Calculated properties

| compound | theory | remark | bulk static dielectric constant of the film material along the film normal | bulk high-frequency dielectric constant of the film material along the film normal |
|---|---|---|---|---|
| trigonal La₂O₃ (0001)/VN (100) interface | r²SCAN+rVV10 | this method missed its lab check | 24.9 | 4.42 |